Simulation summary

AuCoF6, neutral fluorine monovacancy (site 2 of 3) in a sheet, 32-atom supercell, referenced to the pure elements / GGA-PBEsol / formation energy: 1.99 eV
Ca2ScAg3 in P4/mmm, tetragonal, neutral scandium self-interstitial, 24-atom supercell, referenced to the pure elements / optPBE-vdW (remark: doubtful: it includes the strain energy of another functional's geometry) / formation energy: 3.14 eV
ordered Mg0.8Zn0.2Rh in P4/mmm, tetragonal, neutral magnesium monovacancy (8-fold site), 40-atom supercell, referenced to the pure elements / r²SCAN+SOC (remark: doubtful: it includes the strain energy of another functional's geometry) / formation energy: 3.38 eV
YbMgGe in Pnma, neutral Ge vacancy, 24-atom cell, from the pure elements / PET-OMat-S (machine-learned potential) (remark: doubtful: it relaxed to a cell whose proportions differ from the given one's by over 8%) / formation energy: 2.48 eV
WPtCu in P4/nmm, neutral Pt vacancy, 54-atom cell, from the pure elements / GGA-PBEsol / formation energy: 2.88 eV
Be2ZnTe3 in Cc, neutral Be-on-Zn antisite, 36-atom cell, from the pure elements / mBEEF (remark: doubtful: it includes the strain energy of another functional's geometry) / formation energy: 0.14 eV
ZrRuPdGa in I-4m2, tetragonal, neutral ruthenium-on-palladium antisite defect, 32-atom supercell, referenced to the pure elements / r²SCAN+rVV10 / formation energy: 0.20 eV
CrMnSb2O8 in Cmmm, neutral Cr-on-Sb antisite, 24-atom cell, from the pure elements / TM (remark: not the ground state; doubtful: it includes the strain energy of another functional's geometry) / formation energy: -1.09 eV
CaMg14Hf in P4/mmm, tetragonal, neutral magnesium monovacancy (site 5 of 5), 32-atom supercell, referenced to the pure elements / MACE-MPA-0 (machine-learned potential) / formation energy: 0.97 eV
In5GaP4As2 in P-4m2, neutral As vacancy, 24-atom cell, from the pure elements / GGA-PBEsol / formation energy: 2.08 eV
LaZn4 in Cmcm, orthorhombic, neutral zinc monovacancy (site 3 of 3), 30-atom host supercell, Zn-rich regime / BEEF-vdW (remark: doubtful: it includes the strain energy of another functional's geometry) / formation energy: 1.02 eV
ordered CdS0.75Te0.25 in P-4m2, tetragonal, neutral tellurium monovacancy, 32-atom supercell, referenced to the pure elements / HSE (remark: doubtful: it includes the strain energy of another functional's geometry) / formation energy: 2.71 eV